formula; space group; case; method; remark; result
non-crystalline In-Ga oxide of metal composition In:Ga = 2:1; -; "O atom (bonded to 2 In and 1 Ga; 3.87 Å from the defect) at interstitial H (charge +1; as a hydroxyl; nearest metals Ga at 2.4 Å, In at 2.6 Å, Ga at 2.7 Å, In at 2.7 Å and Ga at 2.8 Å)"; LAK on r²SCAN geometries; "such values missed their lab check; a learned potential made the glass"; nuclear quadrupole coupling constant C_Q of ¹⁷O 5.22 MHz
amorphous SiO_x network with stoichiometry x = 1.75 (represented by Si40O70); -; one HF molecule, at one cell's bottleneck, in a ring of 10 Si and 9 O atoms, centred 1.97 Å from the nearest atom of the undisturbed glass, closest contact H to O 1.49 Å; r²SCAN on r²SCAN+rVV10 geometries; "not checked against measurements; the glass is a bond-switching model"; "permeation barrier (highest point on the lowest-barrier path through the glass, relative to the free gas) 0.22 eV; activation energy for diffusion, from the most stable site to the top of the easiest path through the glass 0.57 eV"
amorphous In-Zn oxide (In:Zn = 1:3); -; "Zn atom (neighbours O at 1.87, 1.89 and 1.90 Å; nearest metal Zn at 2.72 Å; 3.52 Å from the defect) at interstitial H (charge +1; as a hydroxyl; nearest metals Zn at 2.3 Å, Zn at 2.5 Å, In at 2.6 Å, In at 2.9 Å and Zn at 2.9 Å)"; HSE06 on r²SCAN geometries; "such values missed their lab check; a learned potential made the glass; includes a lasting rearrangement of the glass"; "C_Q (e²qQ/h) of ⁶⁷Zn 55.6 MHz; EFG asymmetry parameter η 0.24"
θ-alumina; -; Si_Al-Mg_Al pair, charge +1, spin 1/2, on the Al site with 4 O at a mean 1.77 Å and the Al site with 6 O at a mean 1.93 Å, about C1 symmetry, nucleus: Al with 4 O at 1.73 to 1.83 Å, 1.83 Å from the atom with the most spin; DD-PBE0 on HSE06 geometries; HSE06, which gave the structure, may spread the hole too far; "²⁷Al C_Q 11.3 MHz; spin density integrated over the atom's Voronoi cell -0.004 electrons"
HfO2/SiO2/Si0.75Ge0.25(001) (channel strained to Si); -; "O atom (bonded to 2 Si at 1.60 to 1.62 Å with an angle of 163°; 3.5 Å from the defect's centre; 2.6 Å into the amorphous SiO2 from the Si0.75Ge0.25/SiO2 interface at the channel's lower face) at a Si dangling bond (backed by two Ge and one Si) with P in place of the Si (charge 0; 0.5 Å into the Si0.75Ge0.25 from the Si0.75Ge0.25/SiO2 interface at the channel's lower face) in a stack"; PBEsol ΔSCF on HSE06 geometries; "atoms' shifts narrowly missed their lab check; one small model of the interface; the alloy is an ordered stand-in"; "E_B(O 1s, with defect) − E_B(O 1s, same atom without defect) -0.13 eV; contribution of initial-state effects to the oxygen 1s XPS shift compared with the same atom without the defect -0.12 eV; ΔE_B^final(O 1s), screening term only, vs. the same atom without the defect -0.01 eV"
reaction Ir(C2H4)2(acac)* + O* → Ir(C2H4)2* + CH3C(O)2CHC(CH3)O* on Ir(100); -; acac: acetylacetonate; harmonic transition-state theory on optB88-vdW//rev-vdW-DF2; "the same calculation in rev-vdW-DF2 missed its lab check on barriers; the path may rise further; only an estimate, as no saddle converged"; "log10 of the forward rate constant in s⁻¹ at 200 °C, per site at unit coverages 3.4; log10 of the forward rate constant in s⁻¹ at 300 °C, per site at unit coverages 5.2; log10 of the forward rate constant in s⁻¹ at 400 °C, per site at unit coverages 6.4"
reaction Al(dmap)Cl2* → Al(dmap)Cl* + Cl* on Al-terminated Ni2Al3(10-11); -; dmap: 1-dimethylamino-2-propoxide; rev-vdW-DF2; this method puts whole depositions too far uphill; reaction energy E_rxn, non-interacting separate adsorbates -0.39 eV
molybdenite (molybdenum disulfide); P63/mmc; Se_S-Se_S pair, 2H polytype, at the measured lattice, charge 0, atom: Se with 3 Mo at 2.51 Å and 6 S at 3.19 Å, part of the defect; PBEsol ΔSCF on r²SCAN geometries; such values missed their lab check, which had only other elements; Se 3d XPS chemical shift vs. Se on the S site (q = 0) -0.02 eV
indium arsenide; -; Cd_In, charge -1; HSE06; -; diagonal element of the isotropic on-site force-constant matrix of Cd 5.9 eV/Å²
Al-Y compound Al3Y; P63/mmc; Vac_Y-Cl_i pair; r²SCAN + defect scattering theory; "not checked against measurements; another form may be the real one"; "Tr(Δρ_0)/(3c) (c → 0) 54.3 μΩ cm per at.%; dρ_0,a/dc (c → 0) 72.3 μΩ cm per at.%; c-axis residual resistivity per atomic percent in the dilute limit 18.4 μΩ cm per at.%"
hydroxylated monoclinic HfO2(-111), with 2.3 terminal OH and 2.3 bridging OH per nm²; -; "O atom (in C9H21O3Ti; bonded to C and Ti, and to Hf of the surface; one of 2 alike) of the adsorbed product of the step O-H* + Ti(OiPr)4 → O-Ti(OiPr)3* + iPrOH, coverage 0.76 per nm²"; PBEsol ΔSCF on r²SCAN+rVV10 geometries; "not checked against measurements; the product may have lower forms"; ΔE_B(O 1s) relative to O bonded to C and Ti in the free TTIP molecule 0.10 eV
1T-HfS2-monolayer-supported Mn5 cluster; -; lowest heaped or upright form; r²SCAN+rVV10; -; "minimum intra-cluster Mn-Mn bond length 2.62 Å; minimum distance to surface S atoms 2.34 Å; Q_Bader of the cluster 2.88 e; μ_spin(cluster), Hirshfeld 3.9 Bohr magnetons; adhesion energy of the cluster to the support, without cluster relaxation energy (positive = attractive) 6.57 eV"